Computed values

According to r2SCAN-D4//ωB97X-D3(BJ), the reaction AuCl(C2H4)(g) + e⁻ → AuCl⁺(g) + C2H4(g) + 2e⁻ (remark: not checked against measurements) has a thermochemical threshold energy at 0 K of 12.62 eV.
According to RPBE//rev-vdW-DF2, CO* on O-precovered Ru(0001), 9.8 O nm⁻² (simulation cell of 1.02 nm² in the surface plane) (remark: the same calculation in rev-vdW-DF2 missed its lab check on clean surfaces) has an adsorption energy (negative if bound) of -1.21 eV and a change in adsorption energy from the clean surface (positive if weaker) of 0.44 eV.